{"compound": "a single Nb adatom on Ag(111)", "method": "PBEsol", "remark": "the same calculation in r2SCAN+rVV10 missed its lab check on barriers", "hopping diffusion barrier in the easiest direction [eV]": 0.021}
{"compound": "H_1 on Al(110)", "method": "RPBE", "remark": "the same calculation in r2SCAN+rVV10 missed its lab check on barriers", "hopping diffusion barrier in the easiest direction [eV]": 0.312, "hopping diffusion barrier in the second easiest direction [eV]": 0.389}
{"compound": "Si_1 on Rh(110)", "method": "RPBE", "remark": "the same calculation in r2SCAN+rVV10 missed its lab check on barriers", "hopping diffusion barrier in the easiest direction [eV]": 0.211, "hopping diffusion barrier in the second easiest direction [eV]": 1.272, "barrier for exchange with a surface atom [eV]": 0.504}
{"compound": "one Sn adatom on Cl/Si(100)-(2×1) with Cl–Si–Si–Cl dimers", "method": "rev-vdW-DF2", "remark": "the same calculation in r2SCAN+rVV10 missed its lab check on barriers; the adatom is metastable, as it's lower once it enters or rearranges the surface", "hopping diffusion barrier in the easiest direction [eV]": 0.793, "hopping diffusion barrier in the second easiest direction [eV]": 0.842}